First-principles data

- La2 Rh4 Zn3 (No. 64): r2SCAN interband ε_2 at 0.5 eV 55, interband ε_2 at 0.75 eV 53, interband ε_2 at 1 eV 42, interband ε_2 at 1.25 eV 40, interband ε_2 at 1.5 eV 29, interband ε_2 at 2 eV 23
- Ba1 Sn3 Zn3 (No. 166): r2SCAN interband ε_2 at 0.5 eV 93, interband ε_2 at 0.75 eV 48, interband ε_2 at 1 eV 27, interband ε_2 at 1.25 eV 21, interband ε_2 at 1.5 eV 20, interband ε_2 at 2 eV 21
- Ga1 Nb1 Rh1 (No. 189): r2SCAN interband ε_2 at 0.5 eV 34, interband ε_2 at 0.75 eV 25, interband ε_2 at 1 eV 27, interband ε_2 at 1.25 eV 32, interband ε_2 at 1.5 eV 32, interband ε_2 at 2 eV 33
- Mg2 Pd8 Te1 (No. 71): r2SCAN interband ε_2 at 0.5 eV 64, interband ε_2 at 0.75 eV 46, interband ε_2 at 1 eV 36, interband ε_2 at 1.25 eV 30, interband ε_2 at 1.5 eV 26, interband ε_2 at 2 eV 17
- HfNb4In (Cmmm): r2SCAN interband ε_2 at 0.5 eV 85, interband ε_2 at 0.75 eV 70, interband ε_2 at 1 eV 55, interband ε_2 at 1.25 eV 45, interband ε_2 at 1.5 eV 33, interband ε_2 at 2 eV 23
- Al1 C1 Mo2 (No. 160): r2SCAN interband ε_2 at 3 eV 12, interband ε_2 at 5 eV 9.8
- CaRuRhC2 (I-4m2): r2SCAN interband ε_2 at 0.5 eV 17, interband ε_2 at 0.75 eV 11, interband ε_2 at 1 eV 8.4, interband ε_2 at 1.25 eV 8.9, interband ε_2 at 1.5 eV 13, interband ε_2 at 2 eV 14
- Hf3CuC (Cmcm): r2SCAN interband ε_2 at 0.5 eV 48, interband ε_2 at 0.75 eV 41, interband ε_2 at 1 eV 32, interband ε_2 at 1.25 eV 32, interband ε_2 at 1.5 eV 26, interband ε_2 at 2 eV 16
- Ag1 C1 La4 (No. 15): r2SCAN interband ε_2 at 3 eV 9.4, interband ε_2 at 5 eV 4.6
- Pd5In (C2/m): r2SCAN interband ε_2 at 3 eV 10, interband ε_2 at 5 eV 5.6
- Y4Co3Ge8 (Pmm2): r2SCAN interband ε_2 at 3 eV 15, interband ε_2 at 5 eV 11
- Au1 Bi1 La1 (No. 12): r2SCAN+rVV10 interband ε_2 at 3 eV 17, interband ε_2 at 5 eV 7.5